When TlSiP (R3m) (lattice fixed to that of AlSiP) is calculated with HSE06 (remark: doubtful: a control may not isolate what it is meant to, or may not be quite as described), the theoretical band gap is 0.67 eV.
We ran LDA on Zr2NiGe (P21/m) and found that its theoretical band gap is 0.00 eV.
We ran HSE06+D3(BJ) on Hf2TiSe6 (C2/m) and found that its theoretical band gap is 0.36 eV.
We ran r2SCAN on HfZrTiS6 (Cm) and found that its theoretical band gap is 0.71 eV.
We ran LMBJ on Sc2GaN3 (Pmmn) (lattice fixed to that of Sc2AlN3) and found that its theoretical band gap is 1.72 eV.
We ran vdW-DF-cx on ZrRhPt (P63/mmc) and found that its theoretical band gap is 0.00 eV.
We ran HSE06 on LaNiBi2 (P4/nmm) (lattice fixed to that of LaPdBi2) and found that its theoretical band gap is 0.00 eV.
When SnPbGe4S2Te4 (Cm) (biaxial ε_∥ = -1.5%, (001) plane) is calculated with optB88-vdW, the theoretical band gap is 0.43 eV.
When In4Se3S (R3m) is calculated with RS-DDH, the theoretical band gap is 1.30 eV.
We ran HSEsol on TaAl (P21/m) and found that its theoretical band gap is 0.00 eV. In the lab, TaAl (phase not stated) shows a band gap of 0 eV (metallic, no gap).
We ran HSE03 on Cd2SSe (I41/amd) (external pressure of 2 GPa) and found that its theoretical band gap is 0.48 eV.
We ran Hartree-Fock on AgNaCdSiS4 (I-4) (on the lattice of AgCuCdSiS4) (remark: doubtful: it relaxed to a cell whose proportions differ from the given one's by over 8%) and found that its theoretical band gap is 9.00 eV.
When matlockite-type BaFI (P4/nmm) is calculated with r2SCAN0, the theoretical band gap is 6.05 eV.
When α-molybdenum ditelluride (+2% strain along the [0001] axis, no transverse cell relaxation) is calculated with DD-r2SCANH, the theoretical band gap is 1.25 eV. When unstrained MoTe2 (P63/mmc) is measured, the band gap is 1.0 eV (indirect, bulk).
We ran r2SCANh on tellurium disulfide (TeS2) (C2) (external pressure of 1 GPa) and found that its theoretical band gap is 1.72 eV.
We ran HISS+SOC on boron phosphate (BPO4) (F-43m) and found that its theoretical band gap is 8.59 eV.
When Sr2As2O2S3 (C2/m) is calculated with DD-r2SCANH+SOC, the theoretical band gap is 1.96 eV.
We ran PBEsol+U on zinc sulphide (ZnS) (P3m1) ((10-10) in-plane biaxial strain of +2%, no out-of-plane cell relaxation) and found that its theoretical band gap is 2.00 eV. In experiments on unstrained ZnS (sphalerite, F-43m), the band gap is 3.54 eV (298 K).
When In2Al3As5 (I-4m2) (external pressure of 2 GPa) is calculated with r2SCANh, the theoretical band gap is 2.08 eV.
We ran DSH on delafossite silver indium oxide (-3% [11-20] uniaxial strain) and found that its theoretical band gap is 2.29 eV. In experiments on unstrained AgInO2 (α, delafossite, R-3m), the band gap is 1.9 eV.
When GeFBr (Pmn21) is calculated with HSE06, the theoretical band gap is 3.78 eV.
We ran AM05 on Ag2BiAsO6 (C2) (+1.2% [100] uniaxial strain) and found that its theoretical band gap is 0.00 eV.
We ran r2SCAN on HfZrN (Cmmm) and found that its theoretical band gap is 0.00 eV.
We ran BEEF-vdW on Ca2Pd4SiGeP2 (Amm2) and found that its theoretical band gap is 0.00 eV.